Simulation summary

| formula | symmetry | case | functional | result |
|---|---|---|---|---|
| SnGe2O6 | C222, No. 21 | - | r²SCAN | distance from Sn to its farthest first-shell neighbor 1.927 Å |
| AuInSn3 | Cc | -1% uniaxial strain along [001] | r²SCAN | distance from Sn to its farthest first-shell neighbor 3.066 Å; average strain perpendicular to the loading direction 0.406 % |
| CuIn2Sn2 | C2/c, No. 15 | -1.5% uniaxial deformation along [010] | GGA-PBEsol | distance from Sn to its farthest first-shell neighbor 3.245 Å |
| GeSn3Si2N8 | C2, No. 5 | ε_biax = +0.75% in the (001) plane | GGA-PBEsol | distance from Sn to its farthest first-shell neighbor 2.073 Å; strain along the (001) plane normal -0.404 % |
| ordered CoSn0.5Si0.5 | Imm2, No. 44 | ε_biax = -1% in the (100) plane | GGA-PBE | distance from Sn to its farthest first-shell neighbor 2.678 Å; strain along the (100) plane normal 0.725 % |
| HfSnS4 | Cmmm | - | GGA-PBE | distance from Sn to its farthest first-shell neighbor 2.690 Å |
| SnSi4C2Ge3 | Cm | +2% uniaxial strain along [001] | GGA-PBE | distance from Sn to its farthest first-shell neighbor 2.251 Å; average strain perpendicular to the loading direction -0.382 % |
| ordered Sn1.5Ge1.5N4 | Pm, No. 6 | ε_biax = +2% in the (001) plane | GGA-PBEsol | distance from Sn to its farthest first-shell neighbor 2.078 Å; strain along the (001) plane normal -1.574 % |